With MN15, we obtain for monoclinic VF4 (space group P21/c) a magnetic moment of 0.20 μB per atom.